First-principles data

Q: What does r2SCAN meta-GGA give for BaGe2 in P4332?
A: The theoretical E_g is 0.35 eV.
In the lab, BaGe2 (orthorhombic, Pnma) shows a band gap of 1.0 eV.

Task: estimate the HSE06 hybrid DFT result for aragonite calcium carbonate in Pnma, no. 62.
Answer: theoretical E_g 6.27 eV